diamond cubic Si, substitutional Nb dopant, charge -1, spin 1, about Td symmetry, nucleus: Nb with 4 Si at 2.50 Å, part of the defect and with the most spin by HSE06 hybrid DFT (remark: transition-metal guests' couplings missed their lab check; much of the isotropic part may be the PAW potential's error; the PAW potential put a test molecule's isotropic part far off; the orbital term is left out, and may be large) -> principal component of A(⁹³Nb) with the smallest absolute value -32.6 MHz, intermediate-magnitude principal value of the ⁹³Nb hyperfine tensor -32.6 MHz, ⁹³Nb principal hyperfine coupling constant of largest magnitude -32.6 MHz, core-polarisation contribution to A_iso(⁹³Nb) -28.0 MHz
an isolated pair of neutral Be and Te atoms, lowest electronic state found, relative to the separate atoms by scalar-relativistic Hartree-Fock (remark: not checked against measurements) -> pair potential V(r) at r = 0.9 Å 69.98 eV, pair potential V(r) at r = 1 Å 47.03 eV, pair potential V(r) at r = 1.1 Å 32.19 eV, pair potential V(r) at r = 1.2 Å 21.98 eV, pair potential V(r) at r = 1.3 Å 14.65 eV, pair potential V(r) at r = 1.4 Å 9.343 eV
w-GaN:Lu with Lu at 16.7% of cation sites, (0001) film, biaxial strain ε = -1%, one Ga₄₀Lu₈N₄₈ quasirandom cell, lowest-lying unconstrained +P to −P path found, 48 f.u. by HSE06 on r2SCAN+rVV10 geometries -> calculated band-gap energy (at the transition state) 3.00 eV
a-InGaZnO (In:Ga:Zn = 2:2:1), In atom (bonded to 5 O; to 4 O without the defect; 3.01 Å from the defect) at interstitial H (charge +1; as a hydroxyl; nearest metals Ga at 2.4 Å, In at 2.6 Å, In at 2.7 Å, In at 3.0 Å and Ga at 3.3 Å) by r2SCAN meta-GGA (remark: not checked against measurements; a learned potential made the glass; includes a lasting rearrangement of the glass; without the cell's charged background, about 0.2 eV higher per unit of positive charge; with the core hole its sign may differ) -> initial-state In 1s core-level shift (CLS) from the mean In binding energy in the defect-free film 0.16 eV, ΔE_B(In 1s, initial state) with respect to the same site in the defect-free cell 0.25 eV